Fe3Al2Si4 [Cmcm] | r2SCAN meta-GGA | energy below which phonons contribute half of the electrical resistivity at 77 K 22 meV
Ba2RuO2Se2 [C2/m, no. 12], 300 K | r2SCAN meta-GGA | a-axis lattice thermal conductivity of a single 100 nm grain 3.6 W/(m K) | grain-interior phonon thermal conductivity parallel to b at 100 nm grain size 4.4 W/(m K) | κ_L ∥ c (within one 100 nm grain) 1.8 W/(m K)
Mo5Ge3C [P63/mcm, no. 193] | r2SCAN meta-GGA | square root of the per-axis mean-square displacement (MSD) of Mo at 298 K 0.061 Å | square root of the per-axis mean-square displacement (MSD) of Ge at 298 K 0.065 Å | square root of the per-axis mean-square displacement (MSD) of C at 298 K 0.068 Å
alpha-nickel(II) orthosilicate | r²SCAN+U | Ni phonon band center 223 cm^-1 | Si phonon band center 579 cm^-1 | O phonon band center 507 cm^-1
β-technetium trichloride, 600 K | r²SCAN+rVV10 | frequency below which phonons contribute 50% of κ_L in 100 nm grains 60 cm^-1 | frequency below which phonons contribute 90% of κ_L in 100 nm grains 135 cm^-1
Ta4N5 [I4/m], N 1s core level, reference: TiN, in space group 225 | r2SCAN meta-GGA | binding energy relative to the Fermi level 397.50 eV | XPS chemical shift 0.33 eV | core-level shift in the initial-state approximation 0.24 eV | core-level shift due to final-state effects 0.09 eV
Ba4RhO6 [R-3c, no. 167] | r2SCAN meta-GGA | vibrational free energy at 50 K 44 meV/atom | vibrational free energy at 100 K 41 meV/atom | vibrational free energy at 200 K 25 meV/atom | vibrational free energy at 298 K 0.0 meV/atom | vibrational free energy at 600 K -116 meV/atom | vibrational free energy at 1000 K -328 meV/atom
Ba3Sr4O7 [Immm, no. 71], conduction electrons | HSE06 with spin–orbit coupling | thermopower S with 1e+18 carriers/cm³ at room temperature -515 μV K⁻¹ | thermopower S with 1e+19 carriers/cm³ at room temperature -318 μV K⁻¹ | thermopower S with 1e+20 carriers/cm³ at room temperature -134 μV K⁻¹ | thermopower S with 1e+21 carriers/cm³ at room temperature -36 μV K⁻¹
orthorhombic cadmium orthostannate | r²SCAN with spin–orbit coupling (remark: The undoped crystal's own electrons and holes change the coefficient by 10 μV/K or more up to 10¹⁸ per cm³ at 900 K, and the second set's often at heavier doping and lower temperature too. Those values hang on the gap, and on giving electrons and holes the same relaxation time. r2SCAN usually makes a gap too narrow. HSE06 gives these bands a gap of 2.05 eV) | thermoelectric power of the undoped crystal at 900 K with density-of-states scattering -549 μV K⁻¹
KLiHfF6 [P-31c, no. 163] | r2SCAN meta-GGA | rms displacement of K along c at 298 K 0.133 Å | rms thermal displacement of K atoms normal to the c axis at 298 K 0.167 Å | rms displacement of Li along c at 298 K 0.200 Å | rms thermal displacement of Li atoms normal to the c axis at 298 K 0.146 Å | rms displacement of Hf along c at 298 K 0.147 Å | rms thermal displacement of Hf atoms normal to the c axis at 298 K 0.121 Å
Ag2Sc2GeO6 [C2/m, no. 12], 300 K | r2SCAN meta-GGA | frequency below which phonons contribute 50% of κ_L in 100 nm grains 115 cm^-1 | frequency below which phonons contribute 90% of κ_L in 100 nm grains 258 cm^-1
karrooite (magnesium dititanate), O 1s level, reference: IrO2, in space group 136 | r2SCAN meta-GGA | core-level-to-VBM binding energy difference 527.63 eV | XPS chemical shift -2.37 eV | core-level shift in the initial-state approximation -3.76 eV | core-level shift due to final-state effects 1.39 eV
Cu3VSeS3 [R3m, no. 160], p-type carriers | r²SCAN with spin–orbit coupling (remark: The undoped crystal's own electrons and holes change the coefficient by 10 μV/K or more up to 10¹⁸ per cm³ at 900 K, and the second set's often at heavier doping and lower temperature too. Those values hang on the gap, and on giving electrons and holes the same relaxation time. r2SCAN usually makes a gap too narrow. HSE06 gives these bands a gap of 1.88 eV) | thermopower S with 1e+18 carriers/cm³ at 600 K 680 μV K⁻¹ | thermopower S with 1e+19 carriers/cm³ at 600 K 482 μV K⁻¹ | thermopower S with 1e+20 carriers/cm³ at 600 K 290 μV K⁻¹ | thermopower S with 1e+21 carriers/cm³ at 600 K 123 μV K⁻¹
BaCaAgBi [F-43m, no. 216], 300 K | r²SCAN+rVV10 | 50% thermal conductivity accumulation frequency 27 cm^-1 | 90% thermal conductivity accumulation frequency 99 cm^-1
Cu2BeSnTe4 [I-4] | HSE06 with spin–orbit coupling | thermopower S (undoped, T = 300 K) -175 μV K⁻¹ | thermopower S (undoped, T = 600 K) -93 μV K⁻¹ | thermopower S (undoped, T = 900 K) -45 μV K⁻¹
Nb2Ir2GaSb [I-42d, no. 122] | r2SCAN meta-GGA | mean Nb on-site force constant 240 N/m | mean Ir on-site force constant 257 N/m | mean Ga on-site force constant 130 N/m | mean Sb on-site force constant 223 N/m
YAgSi [P-62m], holes | r²SCAN with spin–orbit coupling (remark: The undoped crystal's own electrons and holes change the coefficient by 10 μV/K or more up to 10²⁰ per cm³ at 300 K, up to 10²¹ at 600 K and up to 10²¹ at 900 K, and the second set's often at heavier doping and lower temperature too. Those values, of which some even have their sign reversed, hang on the overlap, and on giving electrons and holes the same relaxation time. r2SCAN can close a real gap. HSE06 gives these bands no gap) | maximum PF/τ at room temperature 6.1 ×10¹⁰ W/(m K² s) | maximum PF/τ at 600 K 13 ×10¹⁰ W/(m K² s) | maximum PF/τ at 900 K 17 ×10¹⁰ W/(m K² s)
pyrite-type silicon diphosphide [Pa-3, no. 205] | r2SCAN meta-GGA | Si phonon band center 300 cm^-1 | P phonon band center 320 cm^-1
strontium magnesium niobate [P-3m1, no. 164] | HSE06 hybrid DFT | high-frequency dielectric constant ε_∞ 4.04 | refraction index 2.01 | birefringence 0.031 | below-gap reflectance 0.112 | electronic contribution to the polarizability 23.1 Å³ per formula unit
C9H6N12S4Zn4 [R3m, no. 160] | r²SCAN+rVV10 | high-frequency edge of the phonon DOS 3251 cm^-1 | DOS-weighted average phonon frequency ω_av 792 cm^-1 | Debye temp. (from avg. phonon frequency) 1520 K | largest phonon DOS gap 1075 cm^-1 | zero-point energy correction 147.3 meV/atom | constant-volume specific heat capacity at 298 K 0.694 J g⁻¹ K⁻¹
delafossite-type copper tantalum nitride | r2SCAN meta-GGA | highest polar longitudinal optical phonon frequency 708 cm^-1
Na2MgSiO4 [Pc, no. 7], 300 K | r2SCAN meta-GGA | lattice thermal conductivity along the a axis 5.7 W/(m K) | lattice contribution to the b-axis thermal conductivity 5.0 W/(m K) | κ_L,c 6.7 W/(m K)
bismuth indate [R3c, no. 161], 300 K | r2SCAN meta-GGA | lattice thermal conductivity along the a axis 4.0 W/(m K) | lattice contribution to the b-axis thermal conductivity 4.0 W/(m K) | κ_L,c 4.2 W/(m K)
PZT 75/25 [P1, no. 1], conduction electrons | r²SCAN with spin–orbit coupling | thermopower S with 1e+18 carriers/cm³ at room temperature -575 μV K⁻¹ | thermopower S with 1e+19 carriers/cm³ at room temperature -381 μV K⁻¹ | thermopower S with 1e+20 carriers/cm³ at room temperature -211 μV K⁻¹ | thermopower S with 1e+21 carriers/cm³ at room temperature -79 μV K⁻¹